Calculated properties

Formula, Symmetry, Case, Method, Remark, Result
α-Al2O3, "R-3c, #167", Ca_Al-Zn_Al pair, hybrid DFT (HSE06), the host may rearrange around Ca_Al–Zn_Al(+2), association energy (energy cost of separating the pair) for (Ca_Al–Zn_Al)^2+ formed from Ca_Al^+ + Zn_Al^+ 0.71 eV
kesterite-type Ag2ZnGeS4(112) slab, -, "terminated by S over 2 S, from the bulk band edges", DFT (r2SCAN), -, VBM depth below vacuum 6.41 eV
LaNiIn(11-21) slab, "P-62m, #189", terminated by half a plane of NiIn over 2 Ni, DFT (r2SCAN), -, electron work function 3.47 eV
RuGa2(001) slab, "Fddd, #70", terminated by RuGa2 over RuGa2, DFT (r2SCAN), -, Δz of surface Ru (positive away from the slab center) -0.08 Å; Δz of surface Ga (positive away from the slab center) 0.10 Å
ZnB4O7, Cmcm, "(010) surface, ending in O over 2 B (out of B2O4), Zn, 4 O (out of B2O4) and 2 O", DFT (r2SCAN), -, Δz of surface O (positive away from the slab center) -0.11 Å
Sr3WO6, "P21/c, #14", "H_i center, in the growth that favours it most", r2SCAN with HSE06 band edges, further charges may be stable, defect formation energy at the valence band maximum (q = +1) -2.12 eV; defect formation energy at the valence band maximum (q = 0) 1.43 eV; defect formation energy at the valence band maximum (q = -1) 6.30 eV
LaYO3, "Ibca, #73", "V_O^0 center, site 16f at 0.13 0.1 0.85, O-rich", DFT (r2SCAN), -, unrelaxed defect formation energy 7.00 eV; ΔM_tot 0.0 μB
TiO2, -, "P_i diffusion, rutile, 5+ charge state", hybrid DFT (HSE06), "In r2SCAN a form with the displaced host atom further from the guest, or the host further rearranged, lies up to 0.5 eV below the lowest compact form; this method missed its lab check", ΔEm ([0 0 1] direction) 0.68 eV